Simulation summary

At the hybrid DFT (HSE06) level, a neutral Mn$_{i}$ center in rhombohedral calcium manganese fluoride (CaMnF$_{6}$) (R$\bar{3}$, rhombohedral) (32-atom host supercell) shows a computed energy of the lowest unoccupied state relative to the highest occupied state of 0.249 eV, a total magnetic moment per cell of 19 μB and a highest spin moment of any atom of 4.108 μB.